First-principles data

Compound & System & Theory & Remark & Result \\
\hline
*MoO2I2 → *MoO2I + *I on Mo(110) predosed with oxygen to 10.7 atoms nm⁻² & 1.12 nm² surface supercell & rev-vdW-DF2 & this method missed its lab check on clean surfaces' barriers; the layer has a lower arrangement that the search missed; the barrier may be far too high, as the path may not begin at the reactant's lowest pose; the layer rearranges into a higher form than its reference, and a lower one may exist; no saddle was found on the path & apparent activation energy along the proposed path, relative to the reactant in the gas phase -2.96 eV; gas-referenced peak energy of the proposed pathway relative to that on the bare surface 2.97 eV \\
SiH3OH* dissociation to SiH2OH* + H* at the (0001) surface of ruthenium & - & RPBE//rev-vdW-DF2 & it probably has a faster way to split; no saddle was found on the path; a reactant or product has no intact minimum & apparent activation energy along the proposed path, relative to the reactant in the gas phase -1.80 eV \\